At the DFT-PBEsol level, a (100) slab of sodium lithium telluride (NaLiTe) (P4/nmm) (13.4 Å film) shows a calculated band gap of 1.98 eV.

At the HSEsol level, Mg2Sc2Pd5Pt7 (I-42m) shows a calculated band gap of 0.00 eV.